Simulation summary

At the rev-vdW-DF2 level, surface-bound NbBr on silicon-terminated NbSi2(10-12) shows a shortest bond from adsorbate Nb to surface Si of 2.55 Å, a shortest bond from adsorbate Nb to surface Nb of 3.20 Å and a Nb-Br bond length within the adsorbate of 2.46 Å.